Within DFT (r2SCAN), the (101) tetragonal Ti₄CoGe₃ surface (space group I4/mcm, no. 140) (t_film = 8.8 Å) is found to have a density of states N(E) averaged over approximately E_F ± 0.2 eV of 0.887 states/eV per atom.
A neutral vacant barium site in orthorhombic BaCu₂Al₃ (space group Cmcm, no. 63) (24 atoms per supercell, pure elements as reference) was studied in r2SCAN+SOC (remark: doubtful: it includes the strain energy of another functional's geometry), where its energy of formation equals 2.17 eV.
the (101̄0) hexagonal Sc₆ZnTe₂ surface (space group P6̄2m, no. 189) (t_film = 13.3 Å) was studied in PET-OMat-S (machine-learned potential), where its surface formation energy equals 0.76 J m⁻².
Within DFT (r2SCAN), monoclinic BaLaAgS₃ (space group P2₁/m, no. 11) is found to have a formation energy from the elements of -1.93 eV atom⁻¹.
Within BLYP, a molybdenum-on-germanium substitution (site 5 of 6) in monoclinic GeS₂ (space group Pc, no. 7) (substitution level 1/12) is found to have a calculated ε(lowest unoccupied) − ε(highest occupied) of 0.626 eV.
Within DFT (LDA), Ga6Al2P5Sb3 (space group R3m) (remark: doubtful: it includes the strain energy of another functional's geometry) is found to have a formation energy from the elements of -0.26 eV atom⁻¹.
Within hybrid DFT (HSE06), C14 TaCo2 (space group P63/mmc) (remark: doubtful) is found to have a formation energy from the elements of -0.10 eV atom⁻¹.
monoclinic PtV₂Te₆ (space group C2/m, no. 12) was studied in r2SCAN+D3(BJ), where its formation energy from the elements equals -0.42 eV atom⁻¹.
Within DFT (r2SCAN), a neutral W vacancy in TiNbWRu (space group Pmmm) (32-atom cell) is found to have a density of states N(E) averaged over approximately E_F ± 0.4 eV of 0.649 states/eV per atom.
Within DFT (r2SCAN), an arsenic-on-rhodium substitution in Cr3Si-type Nb₃Rh (substitution level 1/8) is found to have a lattice parameter a of 5.144 Å, a mean dopant-site bond length (CN = 12) of 2.845 Å and a change in cell volume per atom of -0.231 %.
Within hybrid DFT (HSE06), a neutral vacant mercury site in hexagonal CaHg₂ (space group P6/mmm, no. 191) (calculated in a cell of 36 atoms) is found to have a density of states N(E) averaged over approximately E_F ± 0.4 eV of 0.431 states/eV per atom.
Within DFT (r2SCAN), the (110) surface of ZrTi4Co (space group P4/mmm) (8.4 Å film) (remark: doubtful) is found to have a work function of 4.04 eV.
Within DFT (r2SCAN), a chlorine-on-sulfur substitution (next to 2 Cd and 2 Zn) in monoclinic Mg₂CdZn₃S₆ (space group Cm, no. 8) (substitution level 1/12) is found to have a substitution energy of 1.56 eV.
Within DFT (r2SCAN), the (101) surface of Hf3Ge2 (space group P4/mbm) (6.5 Å film) is found to have a density of states N(E) averaged over approximately E_F ± 0.2 eV of 0.856 states/eV per atom.
Within DFT (r2SCAN), a neutral Cu interstitial in Ba8RhAu2Cu (space group P2/m) (24-atom cell, from the pure elements) is found to have an energy of formation of 0.59 eV.
Within hybrid DFT (HSE06), the (112̄0) trigonal Ni₃Au₂CuSn₆ surface (space group P3̄1m, no. 162) (t_film = 7.0 Å) is found to have a calculated band gap E_g of 0.00 eV.
Within DFT (r2SCAN), Zn substituting for Al (site 2 of 2) in Al2PSb (space group Pmc21) (1 in 16) is found to have a substitution energy of 0.90 eV.
A lead-on-aluminum substitution (site 2 of 2) in tetragonal ZnAl₂Te₄ (space group I4̄, no. 82) (substitution level 1/10) was studied in DFT (PBEsol), where its net spin magnetisation per cell equals 0.995 Bohr magnetons and its maximum local spin moment equals 0.096 Bohr magnetons.
orthorhombic BaTiO₃ (space group C222₁, no. 20) was studied in DFT (r2SCAN), where its lattice parameter a equals 5.762 Å, its b lattice parameter equals 9.915 Å and its lattice parameter c equals 13.99 Å.
BaSrCuSi2O7 (space group P21) was studied in DFT (LDA) (remark: doubtful: it includes the strain energy of another functional's geometry), where its enthalpy of mixing ΔH_mix from the P4̄21m end members Ba₂CuSi₂O₇ and Sr₂CuSi₂O₇ equals -4.514 meV atom⁻¹.
the (100) monoclinic SrSnS₂ surface (space group P2₁/m, no. 11) (t_film = 8.4 Å) was studied in SevenNet-l3i5 (machine-learned potential), where its surface formation energy equals 0.37 J m⁻².
the (112̄0) trigonal LaAuZnAs₂ surface (space group P3m1, no. 156) (t_film = 8.6 Å) was studied in DFT (r2SCAN), where its surface formation energy equals 0.67 J m⁻².
An aluminum-on-magnesium substitution (site 1 of 3) in orthorhombic Mg₅ZnGa₆ (space group Immm, no. 71) (substitution level 1/15) was studied in DFT (PBEsol), where its substitution energy equals 0.27 eV.
the (101̄0) trigonal NaLiNb₂Se₄ surface (space group P3̄m1, no. 164) (t_film = 12.1 Å) was studied in DFT (PBEsol), where its work function equals 4.25 eV.
Within DFT (r2SCAN), the (10-10) surface of CaC6 (space group R-3m) (3.7 Å film) is found to have a mean nearest-neighbor separation of 1.517 Å, a slab thickness between the outermost nuclei of 5.010 Å and a smallest interatomic separation of 1.279 Å.
Within r2SCAN+D3(BJ), an indium-on-zinc substitution (3-fold site) in rhombohedral MgZn₂WO₆ (space group R3, no. 146) (substitution level 1/8) is found to have a net spin magnetisation per cell of 1 Bohr magnetons and a maximum local spin moment of 0.168 Bohr magnetons.
Within DFT (r2SCAN), orthorhombic B₂Al₃N₅ (space group Imm2, no. 44) is found to have an elastic Debye temperature θ_D of 1153 K.
Ti5Ru (space group P4/mmm) was studied in SevenNet-0 (machine-learned potential) (remark: doubtful: it relaxed to a cell whose proportions differ from the given one's by over 8%), where its incompressibility equals 109 GPa.
orthorhombic Fe₆Ni₈AlGa (space group Cmmm, no. 65) was studied in hybrid DFT (HSE06) (remark: doubtful: it includes the strain energy of another functional's geometry), where its enthalpy of mixing ΔH_mix from the I4/mmm end members Fe₃Ni₄Ga and Fe₃Ni₄Al equals -0.028 meV atom⁻¹.
Within MACE-MPA-0 (machine-learned potential), the (100) tetragonal MgIrZn₂ surface (space group I4/mmm, no. 139) (t_film = 3.8 Å) is found to have a surface formation energy of 0.96 J m⁻².
Within r2SCAN+SOC, Re substituting for Si in A15 Mo3Si (space group Pm-3n) (1 in 8) is found to have a substitution energy of 2.17 eV.
Si substituting for Ge in Ti4Co7Ge6 (space group Im-3m) (1 in 12) was studied in DFT (PBEsol), where its density of states N(E) averaged over approximately E_F ± 0.4 eV equals 0.755 states/eV per atom.